Relaxed structures from a DFT study of Ir(CH2CHCH2)(CO)3 adsorbed on Ir(111) precovered with 3.1 CH2CHCH2 per nm²

They can include metastable forms and reference structures, such as a clean host or a free molecule. Learned potentials proposed many of the starting structures, and made any amorphous part.

A slab (C21H30Ir151O3), relaxed in rev-vdW-DF2 with the first 100 atoms held:
205
Lattice="13.643 0 0 -6.8215 11.8152 0 0 0 35" pbc="T T F"
Ir 1.364 0.788 6
Ir 4.093 0.788 6
Ir 6.821 0.788 6
Ir 9.55 0.788 6
Ir 12.279 0.788 6
Ir 0 3.151 6
Ir 2.729 3.151 6
Ir 5.457 3.151 6
Ir 8.186 3.151 6
Ir 10.914 3.151 6
Ir -1.364 5.514 6
Ir 1.364 5.514 6
Ir 4.093 5.514 6
Ir 6.822 5.514 6
Ir 9.55 5.514 6
Ir -2.729 7.877 6
Ir 0 7.877 6
Ir 2.729 7.877 6
Ir 5.457 7.877 6
Ir 8.186 7.877 6
Ir -4.093 10.24 6
Ir -1.364 10.24 6
Ir 1.364 10.24 6
Ir 4.093 10.24 6
Ir 6.822 10.24 6
Ir 0 0 8.228
Ir 2.729 0 8.228
Ir 5.457 0 8.228
Ir 8.186 0 8.228
Ir 10.914 0 8.228
Ir -1.364 2.363 8.228
Ir 1.364 2.363 8.228
Ir 4.093 2.363 8.228
Ir 6.822 2.363 8.228
Ir 9.55 2.363 8.228
Ir -2.729 4.726 8.228
Ir 0 4.726 8.228
Ir 2.729 4.726 8.228
Ir 5.457 4.726 8.228
Ir 8.186 4.726 8.228
Ir -4.093 7.089 8.228
Ir -1.364 7.089 8.228
Ir 1.364 7.089 8.228
Ir 4.093 7.089 8.228
Ir 6.821 7.089 8.228
Ir -5.457 9.452 8.228
Ir -2.729 9.452 8.228
Ir 0 9.452 8.228
Ir 2.729 9.452 8.228
Ir 5.457 9.452 8.228
Ir 0 1.575 10.456
Ir 2.729 1.575 10.456
Ir 5.457 1.575 10.456
Ir 8.186 1.575 10.456
Ir 10.914 1.575 10.456
Ir -1.364 3.938 10.456
Ir 1.364 3.938 10.456
Ir 4.093 3.938 10.456
Ir 6.822 3.938 10.456
Ir 9.55 3.938 10.456
Ir -2.729 6.301 10.456
Ir 0 6.301 10.456
Ir 2.729 6.301 10.456
Ir 5.457 6.301 10.456
Ir 8.186 6.301 10.456
Ir -4.093 8.665 10.456
Ir -1.364 8.665 10.456
Ir 1.364 8.665 10.456
Ir 4.093 8.665 10.456
Ir 6.821 8.665 10.456
Ir -5.457 11.027 10.456
Ir -2.729 11.027 10.456
Ir 0 11.027 10.456
Ir 2.729 11.027 10.456
Ir 5.457 11.027 10.456
Ir 1.364 0.788 12.684
Ir 4.093 0.788 12.684
Ir 6.821 0.788 12.684
Ir 9.55 0.788 12.684
Ir 12.279 0.788 12.684
Ir 0 3.151 12.684
Ir 2.729 3.151 12.684
Ir 5.457 3.151 12.684
Ir 8.186 3.151 12.684
Ir 10.914 3.151 12.684
Ir -1.364 5.514 12.684
Ir 1.364 5.514 12.684
Ir 4.093 5.514 12.684
Ir 6.822 5.514 12.684
Ir 9.55 5.514 12.684
Ir -2.729 7.877 12.684
Ir 0 7.877 12.684
Ir 2.729 7.877 12.684
Ir 5.457 7.877 12.684
Ir 8.186 7.877 12.684
Ir -4.093 10.24 12.684
Ir -1.364 10.24 12.684
Ir 1.364 10.24 12.684
Ir 4.093 10.24 12.684
Ir 6.822 10.24 12.684
Ir 2.739 0.002 14.929
Ir 5.447 0.002 14.922
Ir 8.173 0.005 14.891
Ir 10.921 0.012 14.92
Ir 4.088 2.348 14.92
Ir 1.374 2.364 14.921
Ir 6.809 2.367 14.919
Ir 9.564 2.355 14.917
Ir 12.273 2.358 14.899
Ir -2.73 4.742 14.911
Ir 0.018 4.712 14.916
Ir 2.723 4.717 14.903
Ir 5.46 4.728 14.917
Ir 8.174 4.721 14.896
Ir -4.083 7.089 14.924
Ir -1.384 7.081 14.905
Ir 1.363 7.087 14.888
Ir 4.112 7.079 14.917
Ir 6.806 7.087 14.894
Ir -5.448 9.451 14.905
Ir -2.739 9.455 14.922
Ir -0.013 9.466 14.894
Ir 2.727 9.452 14.882
Ir 5.456 9.461 14.9
Ir 6.816 11.806 14.899
Ir -0.007 1.577 17.037
Ir 8.207 1.586 17.041
Ir 4.089 3.949 17.04
Ir 9.547 3.94 17.05
Ir 8.174 6.303 17.029
Ir -1.321 8.651 17.041
Ir -1.369 3.94 17.051
Ir 0.012 6.313 17.059
Ir 2.703 6.329 17.062
Ir 1.364 8.67 17.072
Ir 4.075 8.684 17.058
Ir 6.81 8.686 17.055
Ir -5.461 11.014 17.065
Ir 2.691 11.002 17.058
Ir 2.704 1.56 17.164
Ir 5.496 1.598 17.153
Ir 6.813 3.949 17.177
Ir -4.132 8.654 17.183
Ir -2.734 10.988 17.173
Ir 0.003 11.027 17.186
Ir 5.442 11.005 17.183
Ir 10.909 1.588 17.298
Ir 1.356 3.966 17.299
Ir -2.728 6.287 17.296
Ir 5.439 6.335 17.295
C 6.027 1.176 19.175
C -2.08 10.873 19.202
C -0.732 11.506 19.169
C 11.812 0.987 19.308
C 2.414 1.899 19.251
C 2.234 3.361 19.293
C 6.601 4.348 19.261
C 6.345 5.801 19.289
C -2.845 7.305 19.308
C -4.009 8.213 19.266
C 5.238 11.349 19.277
H 6.986 1.645 19.45
C 10.532 1.6 19.432
C 0.989 4.043 19.427
C -2.919 5.886 19.417
C 5.063 6.41 19.422
H 12.689 1.616 19.506
H 3.145 3.941 19.492
H 7.215 6.439 19.485
H -1.872 7.764 19.528
H -2.027 9.836 19.546
H 1.535 1.339 19.602
H 8.708 7.734 19.609
H 9.679 0.97 19.697
H 0.104 3.468 19.715
H 5.761 3.759 19.654
H 9.762 5.427 19.667
H 4.209 5.791 19.715
H 4.397 10.754 19.657
H 3.315 1.567 19.78
H 5.225 1.598 19.807
H 10.478 2.625 19.81
H 7.542 4.065 19.756
H 0.992 5.075 19.79
H -2.048 5.344 19.796
H 5.007 7.445 19.772
H -3.861 9.159 19.799
H 0.043 11.039 19.8
H 6.186 11.06 19.752
H -2.833 11.425 19.79
O 2.142 10.839 21.373
C 2.473 10.573 22.448
H 3.962 7.967 22.46
C 4.089 8.25 23.506
H 5.123 8.267 23.855
H 2.124 7.447 24.142
Ir 3.045 10.097 24.204
C 3.049 7.942 24.441
C 4.636 11.103 24.675
O 5.547 11.766 24.924
C 1.556 10.948 25.041
O 0.659 11.454 25.562
C 3.234 8.491 25.749
H 4.24 8.52 26.171
H 2.429 8.402 26.479
